the molybdenum(110)/niobium pentoxide (111) interface was studied in r2SCAN+rVV10, where its spacing equals 1.34 Å. Sr3P2O8(0001) [R-3m] deposited on tin disulfide (0001) [P-3m1] was studied in r2SCAN+rVV10 with HSE06 band edges, where its valence offset (film less substrate) equals 0.976 eV and its conduction offset (film less substrate) equals 6.23 eV. Within r2SCAN+rVV10, P-3m1 Ni2In3(0001) on F-43m GaP(111)B is found to have a shortest distance across of 2.59 Å and an interface dipole of -0.0652 eV. PdS2 on WTeSe was studied in r2SCAN+rVV10 with HSE06 band edges (remark: this method failed a lab check: barrier for holes), where its hole barrier from the lower sheet into the upper equals 0.787 eV. KSmS2(0001) [R-3m] with a cobalt aluminide (111) [Pm-3m] overlayer, fit 4 was studied in r2SCAN+rVV10, where its shortest distance across equals 3.36 Å and its interface dipole equals 2.24 eV. 1L-magnesium chloride/1L-platinum diselenide was studied in r2SCAN+rVV10 with HSE06 band edges (remark: this method failed a lab check: barrier for holes), where its hole barrier from the lower sheet into the upper equals 3.41 eV. Within HSE06 + SOC, In0.125Al0.875As0.375Sb0.625/Al0.1875Ga0.8125As0.625Sb0.375 on InP(001) is found to have an electron barrier from the first layer into the second of -0.364 eV, a hole barrier from the first layer into the second of -0.0819 eV, a computed first layer's gap of 1.34 eV and a computed second layer's gap of 0.893 eV. Within r2SCAN+rVV10, alumina(01-12) [R-3c] with a Ge2ON2(010) [Cmc21] overlayer is found to have a work of separation of 2.06 J/m², a shortest distance across of 1.85 Å and an interface dipole of 0.794 eV. Ba3As14(010) [P21/c] deposited on KErTe2(10-14) [R-3m] was studied in r2SCAN+rVV10 with HSE06 band edges (remark: 4f levels left out), where its valence offset (film less substrate) equals -0.594 eV and its conduction offset (film less substrate) equals -0.483 eV. Within r2SCAN+rVV10, the sodium(110)/TaN-terminated tungsten carbide-structured tantalum nitride (10−11) interface is found to have a work of separation of 1.12 J/m², a work of adhesion (at most twice the metal's surface energy) of 0.526 J/m², a contact angle of 0 degrees and a spacing of 2.20 Å. Within r2SCAN+rVV10 with HSE06 band edges, strontium zirconate (001) [Pnma] deposited on barium zinc fluoride (010) [Cmc21] is found to have a valence offset (film less substrate) of 1.84 eV and a conduction offset (film less substrate) of -0.0207 eV. Within r2SCAN+rVV10 with HSE06 band edges, indium nitride (10-10) [P63mc] deposited on calcium hexafluoroplatinate (01-12) [R-3] is found to have a valence offset (film less substrate) of 2.42 eV and a conduction offset (film less substrate) of -1.55 eV.